RuAl2 (No. 139), uniaxial strain ∥ [001]: +1.5% | PET-OMAD-S (machine-learned potential) | E(ε) − E(0): 1.782 meV atom⁻¹ | uniaxial tensile stress (negative in compression): 2.711 GPa
MgZn4S3Te2 (No. 44), uniaxially strained by +2% along [100], zero transverse strain | DFT (PBEsol) | E(ε) − E(0): 2.891 meV atom⁻¹ | uniaxial tensile stress (negative in compression): 1.961 GPa
Ga3NAs2 (No. 119), ε_biax = +1.5% in the (001) plane, all other strains zero | DFT (r2SCAN) | E(ε) − E(0): 5.610 meV atom⁻¹ | half-trace of the in-plane stress tensor (compression negative): 3.136 GPa
hexagonal tungsten silicide (No. 180), uniaxial strain ∥ [1-100]: -0.5% | MACE-MPA-0 (machine-learned potential) | E(ε) − E(0): 0.520 meV atom⁻¹ | uniaxial tensile stress (negative in compression): -2.478 GPa